Task: estimate the PBEsol result for H incorporated on the O sublattice (H_O) (next to 6 Mg) in tetragonal LiMg6MnO8 (space group P4/mmm, tetragonal) (1/16 substitution).
Answer: substitution energy 5.23 eV

Q: What does PBE give for Cu incorporated on the Ni sublattice (Cu_Ni) in orthorhombic GeNiPt (space group Pmmn, orthorhombic) (Cu doping level: 25%)?
A: The density of states within about 0.4 eV of the Fermi level is 0.456 states/eV per atom.

Task: estimate the r2SCAN result for P substituting for Se (site 1 of 4) in Pb3Sn2SSe4 (space group R3m) (8.33% P).
Answer: lattice constant a 4.281 Å, lattice constant c 52.43 Å, mean distance from the doped site to its 6 nearest neighbours 2.913 Å and change in volume per atom -1.715 %

Q: What does PET-OMat-S (machine-learned potential) give for monoclinic AlAuS3 (space group Cc, monoclinic)?
A: The formation energy is -0.40 eV per atom.

Q: What does optB88-vdW give for Mn (space group Fm-3m) (remark: doubtful)?
A: The density of states within about 0.4 eV of the Fermi level is 1.528 states/eV per atom.

Q: What does PBE give for a neutral O interstitial defect (O_i) in cubic AsCa6N2Sb (space group Fm-3m, cubic) (30-atom supercell, elemental reference states)?
A: The formation energy is -2.41 eV.

Task: estimate the PBEsol result for orthorhombic CoNiPt2 (110) (space group Pmmm, orthorhombic) (film thickness 6.4 Å).
Answer: work function 5.38 eV

Task: estimate the r2SCAN result for trigonal GaIn2P3 (11-20) (space group P3m1, trigonal) (film thickness 10.1 Å).
Answer: calculated smallest direct gap 1.658 eV

Q: What does WC give for orthorhombic La2NbO7Y (space group Ama2, orthorhombic) (remark: doubtful: it includes the strain energy of another functional's geometry)?
A: The formation energy is -3.45 eV per atom.

Q: What does PBEsol give for rhombohedral ordered PbS0.6Se0.4 (11-20) (space group R-3m, rhombohedral) (film thickness 8.5 Å)?
A: The ionization potential is 4.65 eV.

Task: estimate the HSE06@PBE result for Janus SSeSn.
Answer: calculated smallest direct gap 2.002 eV

Task: estimate the AM05 result for tetragonal ordered InTe0.5Se0.5 (space group P4/mmm, tetragonal) (remark: doubtful: it includes the strain energy of another functional's geometry).
Answer: formation energy -0.36 eV per atom

Q: What does PBE give for the (010) surface of PtNiSi2 (space group Pmc21) (11.7 Å film)?
A: The surface energy is 1.96 J/m².

Task: estimate the PBE result for rhombohedral CGeSn2 (11-20) (space group R3m, rhombohedral) (film thickness 5.8 Å).
Answer: electron affinity 4.13 eV

Experimentally, K2O (Fm-3m) has a formation enthalpy of -363 kJ/mol (cubic).
Q: What does r2SCAN give for antifluorite dipotassium oxide?
A: The formation energy is -1.16 eV per atom.

Task: estimate the r2SCAN+D3(BJ) result for an atomically thin sheet of rhombohedral Bi2MnTe4 (space group R-3m, rhombohedral) (2-layer).
Answer: largest spin moment on one atom 4.379 μB